gaseous Mo(CO)(N2), name: carbonyl(dinitrogen)molybdenum | G0W0@ωB97X-D3(BJ)//ωB97X-D3(BJ) (remark: not checked against measurements; a ground state's spin is unsure) | ionisation energy of occupied level 13, counted from the highest, degenerate levels grouped: 33.6 eV | ionisation energy of occupied level 14, counted from the highest, degenerate levels grouped: 34.9 eV
gaseous CrO2F, name: fluorodioxochromium | G0W0@ωB97X-D3(BJ)//ωB97X-D3(BJ) (remark: not checked against measurements) | ionisation energy of occupied level 13, counted from the highest, degenerate levels grouped: 16.9 eV | ionisation energy of occupied level 14, counted from the highest, degenerate levels grouped: 29.6 eV | ionisation energy of occupied level 15, counted from the highest, degenerate levels grouped: 30.1 eV | ionisation energy of occupied level 16, counted from the highest, degenerate levels grouped: 36.6 eV
gaseous MoO2(Me-amd), name: (N,N'-dimethylacetamidinato)dioxomolybdenum | G0W0@ωB97X-D3(BJ)//ωB97X-D3(BJ) (remark: not checked against measurements) | ionisation energy of occupied level 13, counted from the highest, degenerate levels grouped: 14.6 eV | ionisation energy of occupied level 14, counted from the highest, degenerate levels grouped: 14.9 eV | ionisation energy of occupied level 15, counted from the highest, degenerate levels grouped: 15.3 eV | ionisation energy of occupied level 16, counted from the highest, degenerate levels grouped: 15.6 eV | ionisation energy of occupied level 17, counted from the highest, degenerate levels grouped: 16.6 eV | ionisation energy of occupied level 18, counted from the highest, degenerate levels grouped: 17.2 eV
gaseous RhCl(PF3), name: chloro(trifluorophosphine)rhodium | G0W0@ωB97X-D3(BJ)//ωB97X-D3(BJ) (remark: not checked against measurements; a ground state's spin is unsure) | ionisation energy of occupied level 13, counted from the highest, degenerate levels grouped: 16.7 eV | ionisation energy of occupied level 14, counted from the highest, degenerate levels grouped: 17.2 eV | ionisation energy of occupied level 15, counted from the highest, degenerate levels grouped: 18.3 eV | ionisation energy of occupied level 16, counted from the highest, degenerate levels grouped: 19.5 eV | ionisation energy of occupied level 17, counted from the highest, degenerate levels grouped: 20.3 eV | ionisation energy of occupied level 18, counted from the highest, degenerate levels grouped: 23.3 eV